hydroxylated monoclinic HfO2(001) (bridging OH density 7.6 nm⁻²), band of the Hf-O stretch of OH bonded to two Hf (mixed with the antisymmetric Hf-O stretch of O bonded to three Hf; bend of OH bonded to two Hf; one mode per cell) at the reacting site before the step O-H* + (O)2HfCl2* → (O)3HfCl* + HCl (earlier: HfCl4 binds at O-H and loses Cl as HCl, then the grafted group loses Cl as HCl to another O-H; one surface proton had also moved), slab model with a cell area of 1.1 nm² / r2SCAN+rVV10 (remark: such values missed their lab check in r2SCAN+rVV10; less sure, as it couples to atoms that were held) / harmonic wavenumber 426 cm-1
α-cristobalite SiO2(101) with 4.9 single silanols per nm², loss peak (mostly the C-H stretch of CH bonded to two C and Ru) in the infrared difference spectrum (after less before, reacting groups only, field normal to the surface, 20 cm-1 line width) of the step O-Ru(C5H5)* + H2O + H2O → O-Ru(OH)* + CpH + H2O (earlier: RuCp2 binds at O-H and loses Cp as CpH), 1.6 nm² cell / r2SCAN+rVV10 (remark: not checked against measurements; the product may have lower forms) / infrared intensity lost (per cell, as that of one line of the same height) 1.9 km/mol